tetragonal ZrSiO4 (space group I41/amd), fluorine-nitrogen pair (F_O–N_O), charge -1, spin 1/2, about Cs symmetry, nucleus: F with 1 Si at 1.67 Å and 2 Zr at 2.26 to 2.57 Å, part of the defect, 2.26 Å from the atom with the most spin by DFT-HSE06 (remark: this charge is never the stable one; in a test radical the isotropic part was over 25% off the all-electron value) => a_iso(¹⁹F) -11.8 MHz, anisotropic ¹⁹F hyperfine constant b (A∥ = a + 2b) 16.2 MHz
rhombohedral perovskite AlLaO3, aluminum-site scandium (Sc_Al), overall spin moment 1 μB when the defect charge is +1, 0 μB when it is 0 by HISS + one-dimensional multiphonon theory with HSE06 coupling (remark: from an extrapolated curve; such values missed their lab check badly, and real capture can be far faster) => hole trapping cross-section at 300 K, direct multiphonon mechanism, trap charge 0 before capture 1.2e-16 cm²
α-cristobalite SiO2(101) surface with 4.9 single silanol groups/nm², reaction O-SiH2Me* + NH3 → O-SiHMe(NH2)* + H2 (co-reactant's ligand exchange; following O-H* + SiH3Me → O-SiH2Me* + H2; the grafted Si is bonded to one O of the surface), A_cell = 1.63 nm² by transition-state theory on RPBE//r2SCAN+rVV10 (remark: r2SCAN+rVV10 missed its lab check on barriers; a higher saddle may lie on the way) => log10 k for the surface reaction of the adsorbed reactant (k in s⁻¹, 300 °C) -1.6, log10 k for the surface reaction of the adsorbed reactant (k in s⁻¹, 400 °C) 0.1
4H-SiC, silicon-site magnesium adjacent to silicon-site vanadium, 4H polytype, charge -2, spin 1/2, on the quasi-cubic site of Si and the quasi-cubic site of Si, about C1 symmetry, nucleus: Mg with 4 C at 2.08 to 2.11 Å, part of the defect, 3.04 Å from the atom with the most spin by DFT-HSE06 (remark: the isotropic part lacks core polarization) => principal value of A(²⁵Mg) with the lowest magnitude 0.55 MHz, intermediate-magnitude principal value of the ²⁵Mg hyperfine tensor 0.90 MHz, largest-magnitude principal value of the ²⁵Mg hyperfine tensor 1.51 MHz
RuSi (space group Pm-3m), Cu migration by the vacancy mechanism, on Ru's site, paired with a vacancy of Ru by optB86b-vdW on r2SCAN geometries (remark: not checked against measurements) => vacancy–solute binding energy, positive for attraction 0.08 eV
h-BN (space group P63/mmc), boron-on-nitrogen antisite defect (B_N), overall spin moment 1 μB when the defect charge is -1, 0 μB when it is -2 by HISS (remark: one vibration describes it poorly; such barriers missed their lab check, and real ones can be far lower) => height of the crossing point above the initial-state minimum in the configuration coordinate diagram, electron capture at q = -1 0.00 eV, ΔEb for e⁻ capture (Marcus), initial charge state -1 0.02 eV
amorphous oxide of In and Zn in the atomic ratio 2:1, In atom (bonded to 5 O; 3.85 Å from the defect) at interstitial H (charge +1; as a hydroxyl; nearest metals In at 2.6 Å, In at 2.6 Å, In at 2.6 Å, In at 2.7 Å and Zn at 2.8 Å) by HSE06 on r2SCAN geometries (remark: such values missed their lab check, which had only other elements; a learned potential made the glass; includes a lasting rearrangement of the glass) => quadrupole coupling constant C_Q of ¹¹⁵In 198 MHz
C on O's site with added F near the interface of amorphous SiO2 on amorphous InGaZnO4 (model 2), 3.7 Å into the amorphous InGaZnO4 from interface 1 by HISS (remark: one site in one model; shallow levels aren't counted; includes a wider rearrangement of the stack) => stable charge state q at EF = EV (amorphous InGaZnO4) 5 e, q(EF = E_CBM), a-InGaZnO4 3 e
bare Pt(111), C atom (in C12H9Co2O6; bonded to 3 H and C; one of 3 alike) of reacted dicobalt hexacarbonyl tert-butylacetylene (split into C12H9Co2O6 (on Pt) and H (on Pt)), coverage 0.94 per nm² by RPBE ΔSCF on r2SCAN+rVV10 geometries (remark: its lab check passed, but had no case like this; other products may be lower; a charge-transfer final state, so the main line may lie higher) => BE(C 1s) relative to the Fermi edge with single-line experimental calibration 283.75 eV
zinc-blende GaP, indium interstitial migration, path: the lowest for long-range travel, charge +1 by DFT-r2SCAN (remark: a rival form or path lies close; not checked against measurements) => diffusion barrier at -1.5% volume change under isotropic (hydrostatic) strain 1.194 eV, diffusion barrier at +1.5% volume change under isotropic (hydrostatic) strain 1.201 eV, migration energy at -2% biaxial strain in the (001) plane for the most favorable orientation 1.162 eV, migration energy at +2% biaxial strain in the (001) plane for the most favorable orientation 1.198 eV, Em under [110] uniaxial stress at -1% strain (most favourable orientation) 1.157 eV, Em under [110] uniaxial stress at +1% strain (most favourable orientation) 1.160 eV
CoH(PF3)4* → Co(PF3)4* + H* on Co/Si-terminated CoSi2(110) by rev-vdW-DF2 (remark: this method puts whole depositions too far uphill) => reaction energy relative to isolated adsorbed species, without coadsorbate interactions 0.33 eV
zinc-blende SiGe, phosphorus-fluorine pair (P_Si–F_i), an ordered alloy, charge 0, Cs symmetry, local vibrational mode: the highest of 7, mostly of atoms other than the defect's F and P by DFT-r2SCAN => ω_harm 427 cm⁻¹, harmonic vibrational frequency (64-site supercell, single k-point) 430 cm⁻¹, harmonic wavenumber for ²⁸Si → ³⁰Si substitution at a site 1.83 Å from the F atom of the defect 420 cm⁻¹
hexagonal La2O3(0001) hydroxylated to 10.0 OH groups per nm², band of the O-H stretch of weakly hydrogen-bonded OH bonded to three La (one mode per cell) at the reacting site after the step O-H* + O-HfCl3* → (O)2HfCl2* + HCl (earlier: HfCl4 binds at O-H and loses Cl as HCl), 1.2 nm² per periodic cell by DFT-PBEsol (remark: not checked against measurements; one of several forms of this termination; the product may have lower forms) => IR intensity per cell with the field normal to the surface 22 km/mol
hydroxylated α-Al2O3(0001) termination with 15.3 μ-OH/nm², N atom (in a molecule with no bond to the surface; bonded to 2 C) of intact adsorbed 1,2,4-triazole, adsorbed at an areal density of 0.73/nm² by PBEsol ΔSCF on r2SCAN+rVV10 geometries (remark: not checked against measurements) => core-level N 1s binding-energy shift (relative to N bonded to 2 C in gaseous triazole) -1.40 eV
amorphous Na2Si2O5, reaction Na-O + H2 → Na-H + H-O of one molecule with one Na-O bond, at one 2.34 Å bond picked for a low transition state and for a low product, with the attacked Na bonded to 4 O, and the leaving O to 1 Si and 3 Na at angles of 101°, 104° and 135° to the bond by PBE0-D3(BJ) on r2SCAN+rVV10 geometries (remark: a learned potential made the glass; the attacked bond doesn't fully break) => computed band gap Eg at Γ for the transition structure 5.55 eV, computed zone-centre energy gap of the cell at the product geometry 5.33 eV
2-atom Mn cluster on bare C54-TiSi2(001), lowest-energy isomer identified, without surface reaction by RPBE (remark: the same calculation in r2SCAN+rVV10 missed its lab check; rests on an intact structure that is metastable against reacting with the surface; the thin slab distorts; the surface is metastable, as it has a lower form) => energy gain per atom on clustering of isolated adatoms (positive if clustering is favorable) 0.38 eV, binding energy of one atom to the rest of the adsorbed cluster, relative to an isolated adatom (positive if bound) 0.76 eV, binding energy per atom relative to free atoms (positive = bound) 2.54 eV
m-HfO2, niobium-oxygen pair (Nb_Hf–O_i), charge 0, spin 1/2, about C1 symmetry, nucleus: O with 2 O at 2.03 to 2.28 Å and 3 Hf at 2.11 to 2.35 Å, part of the defect and with the most spin by DD-PBE0 on HSE06 geometries (remark: this charge is never the stable one) => ¹⁷O isotropic hyperfine coupling constant -54.4 MHz, anisotropic part b of the ¹⁷O hyperfine interaction (A∥ = a_iso + 2b) -95.3 MHz, e²qQ/h for ¹⁷O -8.48 MHz, site spin magnetisation (Voronoi-cell integration) 0.585 electrons
MoSi2 (space group I4/mmm), cleavage through a sheet of Ru on Mo sites in the (001) plane, C11b structure, 2.44 Ru per nm² or 1 per 4 primitive cells of the plane, neutral cell, cut between atomic planes 1.33 Å apart, with Si outermost on both sides by DFT-r2SCAN => cleavage stress σ at an opening of 2.2 Å (unrelaxed) 4.42 GPa
dissociation of adsorbed IrCl(CO)3 into adsorbed IrCl(CO)2 and CO on the Al/Ir-terminated IrAl(110) surface bearing 2.0 CH3CH(CH2)CH3 per nm², slab cell with a surface area of 1.02 nm² by harmonic transition-state theory on optB88-vdW//rev-vdW-DF2 (remark: the same calculation in rev-vdW-DF2 missed its lab check on clean surfaces' barriers; a bond is so stretched that an adsorbate may be little more than its pieces; an adsorbed state may be short-lived; it may split as it lands; may be too fast, as any rise to the separated fragments isn't counted; further bonds break past the saddle) => log10 of the forward rate constant in s⁻¹ at 200 °C 9.4, log10 of the forward rate constant in s⁻¹ at 300 °C 10.0, log10 of the forward rate constant in s⁻¹ at 400 °C 10.5
surface reaction N(CH3)2(ads) → CH3NCH2(ads) + H(ads) on Co/Si-terminated CoSi(100) with 12.8 Si adatoms per nm², slab cell with a surface area of 1.17 nm² by optB88-vdW//rev-vdW-DF2 (remark: not checked against measurements; the surface itself rearranges) => reaction energy relative to isolated adsorbed species, without coadsorbate interactions 0.13 eV
unsupported 5-cation-layer Hf0.5Zr0.5O2 (101) slab cleaved from the tetragonal P42/nmc phase, indices in the a, b, c = 3.6, 3.6, 5.2 Å setting, Hf/Zr alternating plane by plane, after adsorption of 2 H2O per side per 45 Å² cell by r2SCAN+rVV10 (remark: not checked against measurements; it may have no barrier to the lower form; sensitive to the arrangement of H; only metastable) => abs(E_vac(top face) − E_vac(bottom face)) 0.16 eV
amorphous oxide of In and Zn in the atomic ratio 5:1, O atom (bonded to 4 In; 3.55 Å from the defect) (the higher in coupling of 2 such) at interstitial H (charge -1; as H on metal; nearest metals In at 1.8 Å, Zn at 1.9 Å, In at 2.8 Å, Zn at 2.9 Å and In at 2.9 Å) by LAK on r2SCAN geometries (remark: such values missed their lab check; a learned potential made the glass; usually not the lowest form at this charge) => C_Q(¹⁷O) 2.94 MHz
GaSb (F-43m) with Se on 1.56% of the Sb sites (2.7×10²⁰ cm⁻³), periodic array of neutral dopants, at the undoped r2SCAN+rVV10 lattice, no spin-orbit coupling by TASK on r2SCAN geometries (remark: not checked against measurements; the sampled k-points may miss some valleys) => electron Fermi energy (EF − Ec) with the donors replaced by host atoms and their electrons compensated by jellium 0.427 eV
otherwise clean GaN(10-10), reaction H* + H* → H2(g) (recombinative desorption) at two bonded surface atoms (B-H and N-H), 1.32 nm² cell by transition-state theory on ωB97M-V//r2SCAN+rVV10 (remark: r2SCAN+rVV10 missed its lab check on barriers) => common logarithm of the reaction rate constant over the barrier (s⁻¹) at T = 700 °C 2.8, common logarithm of the reaction rate constant over the barrier (s⁻¹) at T = 900 °C 4.6, common logarithm of the reaction rate constant over the barrier (s⁻¹) at T = 1100 °C 5.9